MgCd2Zn2Se5 (I-4m2); r2SCAN+rVV10; heat of formation: -0.90 eV per atom